CaRu2Al2B (P4/mmm); r2SCAN meta-GGA; net magnetic moment: 0.00 μB/atom
bismuth sulfate (C2/c); r2SCAN meta-GGA; net magnetic moment: 0.00 μB/atom
Zr3Te (I-4); GGA-PBEsol; net magnetic moment: 0.00 μB/atom
Tl2Cu2Zr3S8 (C2/m); r2SCAN meta-GGA; net magnetic moment: 0.00 μB/atom
Mn2Fe3Al3 (Immm); r2SCAN meta-GGA; net magnetic moment: 0.00 μB/atom
CaTa2O6 (Pm-3); HSE06 hybrid DFT; net magnetic moment: 0.00 μB/atom
Ca3Bi2Ge3O12 (Ia-3d); r2SCANh; net magnetic moment: 0.00 μB/atom
MnIrO4 (I41md); r2SCAN meta-GGA; net magnetic moment: 0.00 μB/atom
MnIr8As23 (Pm); r2SCAN meta-GGA; net magnetic moment: 0.00 μB/atom
Ag7MgCd4Ge4S16 (P1); r2SCANh; net magnetic moment: 0.00 μB/atom
U2Au3Ga (C2/c); r2SCAN meta-GGA; net magnetic moment: 0.00 μB/atom
YAg8 (I4/mmm); r2SCAN meta-GGA; net magnetic moment: 0.00 μB/atom
Li2In2SiS6 (Cc); r2SCAN+rVV10; net magnetic moment: 0.00 μB/atom
LiBeAs (P4/nmm); r2SCAN meta-GGA; net magnetic moment: 0.00 μB/atom
barium zirconate (I4/mcm); r2SCAN+rVV10; net magnetic moment: 0.00 μB/atom
Bi8ReAs7S24 (P1); r2SCAN+rVV10; net magnetic moment: 0.00 μB/atom
Ag8Cu8Zn8Sn7TcSe32 (C2); r2SCAN+rVV10 (remark: the magnetic order is undecided); net magnetic moment: 0.00 μB/atom
PbTbCuSe3 (Pnma); r2SCAN+rVV10 (remark: 4f moments left out); net magnetic moment: 0.00 μB/atom
YRh3 (P63/mmc); r2SCAN+rVV10; net magnetic moment: 0.00 μB/atom
magnesium oxide (Fm-3m); r2SCAN0; net magnetic moment: 0.00 μB/atom
Pd4AgGa (C2/m); r2SCAN meta-GGA; net magnetic moment: 0.00 μB/atom
Sc5Si2Te2 (Cmce); r2SCAN meta-GGA; net magnetic moment: 0.22 μB/atom
Li2HgSnSe4 (I-42m); r2SCAN+rVV10; net magnetic moment: 0.00 μB/atom
Fe3Rh4Si (R-3m); r2SCAN meta-GGA; net magnetic moment: 1.54 μB/atom
TbP5 (P21/m); HSE06 hybrid DFT (remark: 4f moments left out); net magnetic moment: 0.00 μB/atom
HfNi12Ga3 (P4/mmm); r2SCAN meta-GGA (remark: the magnetic order is undecided); net magnetic moment: 0.16 μB/atom
Mo5GeB2 (I4/mcm); r2SCAN meta-GGA; net magnetic moment: 0.00 μB/atom
Y2CS (R-3m); r2SCAN meta-GGA; net magnetic moment: 0.00 μB/atom
Mg8HfPd40Sb7 (I4/mmm); r2SCAN meta-GGA; net magnetic moment: 0.00 μB/atom
Ca5P8 (C2/m); HSE06 hybrid DFT; net magnetic moment: 0.00 μB/atom
RaSc2O4 (Pnma); r2SCAN meta-GGA; net magnetic moment: 0.00 μB/atom
Zr2VRe3 (P63/mmc); r2SCAN meta-GGA; net magnetic moment: 0.00 μB/atom